With r2SCAN, we obtain for W4Ir2PtAg (#25) (under biaxial strain of +1% in the (001) plane) a calculated band gap of 0.0 eV. With PBEsol, we obtain for Cu2FeAlO4 (P-3m1) (+3% biaxial strain in the (10-10) plane) a calculated band gap of 0.0 eV. With revM06, we obtain for hexagonal strontium nickelate (#194) (external pressure of 3 GPa) a calculated band gap of 5.0 eV. With TM, we obtain for Fe3Ir (#123) a calculated band gap of 0.0 eV.